Calculated properties

Within DD-RSH-CAM, interstitial Ta in Al4Sb3As in P-43m (an ordered alloy) (remark: a lower state may be missing; this method missed its lab check on levels) is found to have a zero-phonon line for hole capture in charge state +1 of 0.84 eV, a reorganisation energy λ for hole capture by a centre of charge +1 of 0.12 eV, an average vibrational quantum for hole capture by a center of charge +1 of 33 meV, a lower limit on the Huang–Rhys factor for hole capture by a center of charge +1 of 3.5, a classical activation barrier to radiationless hole capture at a centre of charge +1 of 1.12 eV and an emission peak energy for radiative hole capture in charge state +1 of 0.72 eV. A Si-on-O substitution in corundum-type gallium sesquioxide was studied in r²SCAN with HSE06 band edges (remark: an unsure finite-size correction), where its zero-phonon line for hole capture in charge state +5 equals 2.45 eV, its reorganisation energy λ for hole capture by a centre of charge +5 equals 1.34 eV, its average vibrational quantum for hole capture by a center of charge +5 equals 46 meV, its lower limit on the Huang–Rhys factor for hole capture by a center of charge +5 equals 29.3, its classical activation barrier to radiationless hole capture at a centre of charge +5 equals 0.23 eV and its photoluminescence linewidth at room temperature for recombination of a valence-band hole with the defect in charge state +5 equals 0.69 eV. Within DD-RSH-CAM, the C interstitial in ordered AlSb$_{0.125}$As$_{0.875}$ in F$\bar{4}$3m (alloy with ordered site occupancies) (remark: a lower state may be missing; this method missed its lab check on levels) is found to have a 0–0 transition energy for electron capture starting from charge state +1 of 1.39 eV, a relaxation energy for electron capture in charge state +1 of 0.40 eV, a mean phonon energy ħω for electron capture at q = +1 of 28 meV, a Huang–Rhys factor (lower bound) for electron capture in the +1 charge state of 14.2, a classical energy barrier to non-radiative electron capture by the defect in charge state +1 of 0.63 eV and a vertical emission energy for radiative electron capture by the +1 state of 1.00 eV. A Sn-on-Mg substitution in ordered Mg$_{0.75}$Cd$_{0.25}$Te in P$\bar{4}$3m (alloy with ordered site occupancies) was studied in HSE06, where its 0–0 transition energy for electron capture starting from charge state +1 equals 1.47 eV, its relaxation energy for electron capture in charge state +1 equals 0.36 eV, its mean phonon energy ħω for electron capture at q = +1 equals 19 meV, its Huang–Rhys factor (lower bound) for electron capture in the +1 charge state equals 18.3, its classical energy barrier to non-radiative electron capture by the defect in charge state +1 equals 0.87 eV and its vertical emission energy for radiative electron capture by the +1 state equals 1.11 eV. Within r²SCAN with HSE06 band edges, a B-on-O substitution in ordered Mg$_{0.5}$Zn$_{0.5}$O in Pmc2$_1$ (ordered alloy, 2a site coordinated by 2 Mg and 2 Zn at an average distance of 1.98 Å) (remark: an unsure finite-size correction) is found to have a 0–0 transition energy for electron capture starting from charge state +5 of 1.96 eV. Within HSE06, a W-on-Al substitution in luzonite-type Ga$_{0.75}$Al$_{0.25}$As (alloy with ordered site occupancies) is found to have a zero-phonon line for hole capture in charge state 0 of 1.02 eV, a reorganisation energy λ for hole capture by a centre of charge 0 of 0.06 eV, an emission peak energy for radiative hole capture in charge state 0 of 0.96 eV and a photoluminescence linewidth at room temperature for recombination of a valence-band hole with the defect in charge state 0 of 0.13 eV. An Ag-on-B substitution in cubic boron monoarsenide in F$\bar{4}$3m was studied in r²SCAN with HSE06 band edges, where its zero-phonon line for hole capture in charge state -1 equals 0.95 eV, its reorganisation energy λ for hole capture by a centre of charge -1 equals 0.09 eV, its average vibrational quantum for hole capture by a center of charge -1 equals 70 meV, its lower limit on the Huang–Rhys factor for hole capture by a center of charge -1 equals 1.2, its classical activation barrier to radiationless hole capture at a centre of charge -1 equals 2.19 eV and its photoluminescence linewidth at room temperature for recombination of a valence-band hole with the defect in charge state -1 equals 0.19 eV. Within HSE06, the Co interstitial in 2H-molybdenum(IV) selenide (remark: a lower state may be missing; a charge may not be stable; this method missed its lab check on levels) is found to have a zero-phonon line for hole capture in charge state 0 of 1.10 eV, a reorganisation energy λ for hole capture by a centre of charge 0 of 0.11 eV, an average vibrational quantum for hole capture by a center of charge 0 of 25 meV, a lower limit on the Huang–Rhys factor for hole capture by a center of charge 0 of 4.3, a classical activation barrier to radiationless hole capture at a centre of charge 0 of 2.24 eV and an emission peak energy for radiative hole capture in charge state 0 of 0.99 eV. Within HSE06, Fe on Zn's site in Zn4SeS3 in P-43m (an ordered alloy) (remark: this method missed its lab check on levels) is found to have a 0–0 transition energy for electron capture starting from charge state +1 of 2.48 eV, a relaxation energy for electron capture in charge state +1 of 0.32 eV, a mean phonon energy ħω for electron capture at q = +1 of 35 meV, a Huang–Rhys factor (lower bound) for electron capture in the +1 charge state of 9.2, a classical energy barrier to non-radiative electron capture by the defect in charge state +1 of 3.60 eV and a vertical emission energy for radiative electron capture by the +1 state of 2.15 eV. Within HSE06, a vanadium-on-Al substitution in rhombohedral lanthanum aluminium oxide in R$\bar{3}$c (remark: this method missed its lab check on levels) is found to have a 0–0 transition energy for electron capture starting from charge state +1 of 2.75 eV, a relaxation energy for electron capture in charge state +1 of 1.02 eV, a mean phonon energy ħω for electron capture at q = +1 of 88 meV, a Huang–Rhys factor (lower bound) for electron capture in the +1 charge state of 11.6, a classical energy barrier to non-radiative electron capture by the defect in charge state +1 of 0.74 eV and a vertical emission energy for radiative electron capture by the +1 state of 1.73 eV. Vanadium (V, which isn't a vacancy) on Al's site in InAlP2 in P-4m2 was studied in r²SCAN with HSE06 band edges (remark: this method missed its lab check on levels), where its zero-phonon line for hole capture in charge state -1 equals 1.71 eV, its reorganisation energy λ for hole capture by a centre of charge -1 equals 0.20 eV, its average vibrational quantum for hole capture by a center of charge -1 equals 31 meV, its lower limit on the Huang–Rhys factor for hole capture by a center of charge -1 equals 6.3, its classical activation barrier to radiationless hole capture at a centre of charge -1 equals 2.91 eV and its photoluminescence linewidth at room temperature for recombination of a valence-band hole with the defect in charge state -1 equals 0.25 eV. Within DD-RSH-CAM, the Pt interstitial in cubic strontium titanium trioxide in Pm$\bar{3}$m (remark: a lower state may be missing; a charge may not be stable; this method missed its lab check on levels) is found to have a 0–0 transition energy for electron capture starting from charge state +3 of 3.38 eV, a relaxation energy for electron capture in charge state +3 of 1.10 eV, a mean phonon energy ħω for electron capture at q = +3 of 80 meV, a Huang–Rhys factor (lower bound) for electron capture in the +3 charge state of 13.8, a classical energy barrier to non-radiative electron capture by the defect in charge state +3 of 1.19 eV and a vertical emission energy for radiative electron capture by the +3 state of 2.29 eV.